a substrate-free HfO2 film 6 cation layers thick, cut parallel to the (010) plane of the monoclinic P21/c crystal (with 1 × (O replaced by 2 Cl) on each face per 26 Å² cell) was studied in one-shot HSE06 on r²SCAN+rVV10 orbitals and geometries (remark: not checked against measurements; the k-mesh can miss a band edge), where its electron affinity (from the bulk band edge, mean of both faces) equals 3.59 eV.
a substrate-free Hf0.5Zr0.5O2 film 2 cation layers thick, cut parallel to the (001) plane of the monoclinic P21/c crystal (Hf and Zr in alternate planes, with 2 × (O replaced by 2 F) on each face per 27 Å² cell) was studied in one-shot HSE06 on r²SCAN+rVV10 orbitals and geometries (remark: not checked against measurements; the k-mesh can miss a band edge), where its electron affinity (from the bulk band edge, face with the higher vacuum level) equals 5.03 eV and its electron affinity (from the bulk band edge, face with the lower vacuum level) equals 4.92 eV.
Within r²SCAN+rVV10, a free-standing (101) film of 5 cation layers cut from monoclinic (P21/c) ZrO2 (bare) (remark: not checked against measurements; the k-mesh can miss a band edge) is found to have an electron affinity (from the bulk band edge, mean of both faces) of 2.32 eV.